DFT results

[optB88-vdW] HfTaN (Pm, no. 6), Pm-ordered, unlike-pair fraction 42% (remark: doubtful: it includes the strain energy of another functional's geometry): energy relative to the Pm order with 50% unlike pairs = 2.846 meV/atom
[MACE-MPA-0 (machine-learned potential)] ordered Mg0.5Zn0.5GeO2 (Pm, no. 6), Pm-ordered, unlike-pair fraction 58%: energy relative to the Pm order with 50% unlike pairs = -53.23 meV/atom